monolayer HfSSe on monolayer HfSe₂, Se-Hf-S from the bottom, in AbC BcA stacking, sites lettered from the bottom, anions in capitals, strained to a common lattice / HSE06-D3(BJ) on r2SCAN+rVV10 geometries (remark: not checked against measurements; sensitive to the layer spacing, which this method didn't relax) / energy relative to AbC AbC stacking 38.90 meV per unit cell
Nb₄N₃ (I4/mmm, no. 139), Ca_Nb, the lowest of the inequivalent sites / DFT-r2SCAN (remark: not checked against measurements) / solution energy (against bulk Ca and bulk Nb) 0.32 eV
C (carbon) (Fd3̄m, no. 227), Y_C, charge +2, spin 3/2, about C3v symmetry, nucleus: C with 4 C at 1.52 to 1.54 Å, 3.57 Å from the atom with the most spin, mean of 6 alike / DFT-HSE06 (remark: the ground state is unsure) / principal ¹³C hyperfine value (smallest in size) 3.96 MHz / principal ¹³C hyperfine value (middle in size) 4.09 MHz / principal ¹³C hyperfine value (largest in size) 6.57 MHz / core-polarization part of the isotropic ¹³C hyperfine coupling -0.67 MHz
h-boron nitride (P6₃/mmc, no. 194), (B_N–B_N) defect complex, at the measured lattice, charge +1, spin 1/2, about Cs symmetry, nucleus: B with 2 N at 1.41 to 1.42 Å and 1 B at 1.62 Å, 1.62 Å from the atom with the most spin, mean of 2 alike / DFT-HSE06 / quadrupole coupling eQVzz/h of ¹¹B 4.28 MHz / field-gradient asymmetry η 0.09 / net spin on the atom (in its Voronoi cell) -0.003 electrons / net s spin on the atom (in its PAW sphere) -0.003 electrons / net p spin on the atom (in its PAW sphere) -0.008 electrons
RhSi (rhodium monosilicide) (Pnma, no. 62), migration of the W interstitial, axes b < a < c / DFT-r2SCAN (remark: not checked against measurements) / migration barrier (along [010]) 0.94 eV / migration barrier (within the (100) plane) 1.24 eV / migration barrier (in all three dimensions) 1.35 eV / solution energy at the highest saddle (against bulk W) 5.69 eV / energy of the true interstitial above the lowest form, where it takes a host atom's site 0.46 eV / migration barrier as a true interstitial, never resting on a host atom's site 0.48 eV
Al diffusion along the (11-23)[1-100] symmetric tilt grain boundary in hcp Ru / RPBE (remark: the same calculation in r2SCAN missed its lab check) / energy of the substitutional Al above the most stable state of Al there 0.00 eV / energy of the pair of substitutional Al and a vacancy on Ru sites above the most stable state of Al there 1.46 eV / energy of the Al interstitial or interstitialcy above the most stable state of Al there 1.58 eV
GaAs (gallium monoarsenide) (F4̄3m, no. 216), O interstitial at the perfect screw dislocation, Burgers vector 1/2⟨110⟩, line along ⟨110⟩, core structure: glide set, reconstructed with a double period, one defect per 16.0 Å of line / dielectric-dependent r2SCAN hybrid on r2SCAN geometries (remark: the same calculation in r2SCAN missed its lab check in Si) / binding energy to the dislocation (positive if they attract, charge 0) 2.27 eV
clean Ti(0001), surface Ti atom (bonded to 9 Ti, and to F, O and 2 C of the adsorbate; 0.1 Å above the adsorbate-free surface's top heavy atom) beside reacted hexafluoroacetylacetone (enol) (split into C5HF4O2 (on Ti), 2 × F (on Ti) and H (on Ti)), coverage 0.84 per nm² / PBEsol ΔSCF on r2SCAN+rVV10 geometries (remark: its lab check passed, but had no case like this; other products may be lower) / core-level Ti 2p3/2 binding energy (from the Fermi level, calibrated to one measured line) 454.02 eV / core-level Ti 2p3/2 binding-energy shift (relative to the substrate's own line) 0.28 eV
reaction Al(C2H5)3* → Al(C2H5)2* + C2H5* on Al-terminated γ-TiAl(110) precovered with 7.3 Br per nm², 1.37 nm² cell / RPBE//rev-vdW-DF2 (remark: the surface itself rearranges; the layer has a lower arrangement that the search missed; the saddle has no imaginary mode on a rigid slab; may include a further rebuilding of the surface; the saddle is mainly another motion than the bond's breaking) / activation barrier from the adsorbed reactant 0.35 eV
cubic SrTiO₃ (Pm-3m) with a 6.25% Hf fraction on the Ti sublattice (1.0×10²¹ cm⁻³), periodic array of neutral dopants, at the undoped r2SCAN lattice, no spin-orbit coupling / HSE06 on r2SCAN geometries (remark: not checked against measurements) / theoretical band gap of the undoped host 3.306 eV
thermal ALD of CuAl2 on Al-terminated θ-CuAl2(001) from Cu(hfac)(cod), then AlCl3, then H2, doses: 10 Pa for 2 s then 100 Pa for 10 s then 100 Pa for 10 s, with 5 s purges, cod: 1,5-cyclooctadiene, hfac: hexafluoroacetylacetonate / a mean-field microkinetic model on RPBE//rev-vdW-DF2 (worse than guessing on published processes) (remark: this model missed its lab check; the precursor already loosens a ligand as it lands; the model has no sink for the precursor's carbon, so any that stays limits growth; saturation is unsure, as dense layers rebuild the surface; no growth of CuAl2; that may be false, as this functional puts deposition too far uphill) / net Al growth per cycle (400 °C) -0.048 atoms/nm² / net Cu growth per cycle (400 °C) -0.024 atoms/nm²
interface model of orthorhombic Hf₀.₅Zr₀.₅O₂(100) on a-SiO₂, O vacancy with 2 La in place of Hf and Zr beside it (charge 0; 0.8 Å into the orthorhombic Hf0.5Zr0.5O2 from the interface; nearest its centre are La at 1.8 Å, O at 1.9 Å and La at 2.1 Å) in a stack / PBEsol on HSE06 geometries (remark: atoms' shifts narrowly missed their lab check; one small model of the interface; the alloy is an ordered stand-in; includes a wider rearrangement of the stack; atoms move off their sites) / initial-state O 1s binding-energy shift caused by the defect (one atom 3.0 Å from the defect's centre) -0.58 eV / initial-state Si 2p binding-energy shift caused by the defect (one atom 3.0 Å from the defect's centre) 0.46 eV / initial-state O 1s binding-energy shift caused by the defect (one atom 3.2 Å from the defect's centre, the lower in value of 2 sorts there) -0.13 eV / initial-state O 1s binding-energy shift caused by the defect (one atom 3.2 Å from the defect's centre, the higher in value of 2 sorts there) 0.04 eV / initial-state O 1s binding-energy shift caused by the defect (one atom 3.3 Å from the defect's centre) -0.29 eV / initial-state Hf 4f binding-energy shift caused by the defect (one atom 3.4 Å from the defect's centre) -0.07 eV
a-In-W-Zn-O (In:W:Zn = 3:1:2) containing an H_i defect / DFT-r2SCAN (remark: a learned potential made the glass; not checked against measurements; the RPA puts such levels lower in energy; single trapped electrons weren't searched, and may be lower in hybrids) / standard deviation over samples of the transition level (+1/-1, between each charge's most stable site, counting only the hydride at -1) 0.15 eV / standard deviation over samples of the transition level (+1/-1, between each charge's most stable site) 0.26 eV
polar orthorhombic (Pca21) Hf0.5Zr0.5O2 with Zn on 3.12% of the cation sites and compensating vacancies on 1.56% of the O sites, (111) film at +2% biaxial strain, one quasi-random Zr16Hf15ZnO63 cell, uniform polarization reversal through the tetragonal structure / DFT-r2SCAN (remark: not checked against measurements; the tetragonal structure is distorted) / switching barrier 30.6 meV per formula unit / energy of the reversed state relative to the start, with the dopants left in place 5.6 meV per formula unit / spontaneous polarization (half the charge switched along c) 41.2 μC/cm²
CuI(s) (F-43m), etch reaction CuI(s) + CH4(g) → Cu(CH3)(g) + HI(g) / HSE06-D3(BJ)//r2SCAN+rVV10 (remark: only r2SCAN+rVV10 has a lab check's verdict) / overall reaction energy per atom removed 4.80 eV
β-Si3N4(0001) with 6.0 NH2 and 6.0 NH per nm², band of the rock of CH3 bonded to N (mixed with the rock of CH3 bonded to C; the higher in wavenumber of 2 such; 2 modes per cell) at the reacting site before the step N-Hf(NH2)(NEtMe)2* + NH3 → N-Hf(NH2)2(NEtMe)* + HNEtMe (earlier: Hf(NEtMe)4 binds at N-H and loses NEtMe as HNEtMe, then NH3 replaces the grafted group's NEtMe with NH2, releasing HNEtMe), 1.5 nm² cell / r2SCAN+rVV10 / share of the named motion in the band 38 %